Calculated properties

r²SCAN gives PaMnC2 (P4/nmm) a maximum local magnetic moment of 1.91 μB, a magnetization of 0.45 T, an absolute value of the spin polarization at E$_{F}$ of 46 % and an energy of the lowest non-ferromagnetic order relative to the ferromagnetic state of 8.4 meV per magnetic atom.